Simulation summary

With MACE-MPA-0 (machine-learned potential), we obtain for a neutral vacant antimony site (4-fold site) in tetragonal Rh4LaSr2Sb3 in P-4m2 (pure-element reservoirs, 30-atom supercell) an E_f of 2.55 eV.
Calculations on the orthorhombic Ga2Hf (100) surface in Cmmm (5.9 Å slab) with PBEsol yield a computed band gap of 0.00 eV.